Task: estimate the r²SCAN result for ScMgH4 in P4/mmm, #123.
Answer: atomic volume 8.8 Å^3/atom

Q: What does r²SCAN+rVV10 give for K4AuIn12Bi10 in I-43m, #217?
A: The calculated band-gap energy is 0.00 eV.